DFT results

formula, symmetry, functional, remark, result
SrCa2Te2Se, C2/m, DFT (r2SCAN), -, hole mass (harmonic mean over directions) 0.400 m_e; energy of mixing from SrCa2Te3 and SrCa2Se3 in the P-3m1 structure 21.29 meV/atom
InAl5N4P2, R3, TM, -, hole mass (harmonic mean over directions) 0.778 m_e
Na2YSbO4, P2/m, r²SCAN+D3(BJ), -, hole mass (harmonic mean over directions) 0.985 m_e
KAuBr2, P6_3/mmc, AM05, doubtful, hole mass (harmonic mean over directions) 1.856 m_e
Pb3SeO4I2, Amm2, DFT (PBEsol), doubtful, hole mass (harmonic mean over directions) 0.751 m_e
Si3GeSn2, I-4m2, TASK, -, hole mass (harmonic mean over directions) 0.132 m_e
CsAsN2, Fd-3m, DFT (LDA), doubtful: the gap is so narrow that the bands may be inverted, hole mass (harmonic mean over directions) 0.993 m_e
ZnIn2SnP4, I-42m, PBEsol+D3(BJ), -, hole mass (harmonic mean over directions) 0.146 m_e
ZnCdI4, P222_1, optB88-vdW, -, hole mass (harmonic mean over directions) 0.685 m_e
Cs2K2ZnSb2, R-3m, DFT (LDA), -, hole mass (harmonic mean over directions) 1.273 m_e; shear modulus (Hill average) 7.27 GPa; Young's modulus (Hill average) 18.88 GPa; elastic constant C11 27.27 GPa; elastic constant C12 11.78 GPa
MgAl2Se4, I-42m, TASK, -, hole mass (harmonic mean over directions) 1.213 m_e
YInGe2O7, C2, MS1, -, hole mass (harmonic mean over directions) 1.430 m_e